First-principles data

Si(110) (rest of the surface covered with H), reaction SiF4(g) → SiF3* + F* (dissociative adsorption) at two bonded surface atoms (bare Si and bare Si), 1.25 nm² supercell by transition-state theory on HSE06-D3(BJ)//r²SCAN+rVV10 (remark: r2SCAN+rVV10 missed its lab check on barriers) => log10(r/s⁻¹) per free site from the gas at 1 Torr and 400 °C -0.5, log10(r/s⁻¹) per free site from the gas at 1 Torr and 600 °C 0.1, log10(r/s⁻¹) per free site from the gas at 1 Torr and 800 °C 0.6, log10(r/s⁻¹) per free site from the gas at 1 Torr and 1000 °C 0.9, log10 of the rate constant (s⁻¹) for reaction from the adsorbed state at 400 °C 7.4, log10 of the rate constant (s⁻¹) for reaction from the adsorbed state at 600 °C 8.4
hydroxylated α-cristobalite SiO2(101) with 4.9 single silanols per nm², etch step (*O)3SiF + FNO(g) → (*O)2SiF2 + *ONO (FNO breaking the Si-O back bond), 1.63 nm² surface cell by transition-state theory on ωB97M-V//r²SCAN+rVV10 (remark: r2SCAN+rVV10 missed its lab check on barriers; a lower path may exist) => log10(rate/s⁻¹) per free site, from the gas at 1 Torr and 25 °C -7.3, log10(rate/s⁻¹) per free site, from the gas at 1 Torr and 250 °C -3.9, log10(rate/s⁻¹) per free site, from the gas at 1 Torr and 600 °C -1.9, log10 of the rate constant (s⁻¹) from the adsorbed state at 25 °C -3.5, log10 of the rate constant (s⁻¹) from the adsorbed state at 250 °C 2.8, log10 of the rate constant (s⁻¹) from the adsorbed state at 600 °C 6.1
Si0.5Ge0.5(100)-(2×1) with one Cl per dimer atom, etch step (*Ge)(*Si)SiCl2 + HCl(g) → (*Si)SiCl3 + *GeH (HCl breaking the Si-Ge back bond; once the site has reacted with 1 HCl), 1.22 nm² surface cell by transition-state theory on rev-vdW-DF2//r²SCAN+rVV10 (remark: r2SCAN+rVV10 missed its lab check on barriers; includes the strain of a crowded layer; one random arrangement of the alloy) => log10(rate/s⁻¹) per free site, from the gas at 1 Torr and 25 °C -19.3, log10(rate/s⁻¹) per free site, from the gas at 1 Torr and 250 °C -10.0, log10(rate/s⁻¹) per free site, from the gas at 1 Torr and 600 °C -4.9, log10 of the rate constant (s⁻¹) from the adsorbed state at 25 °C -12.7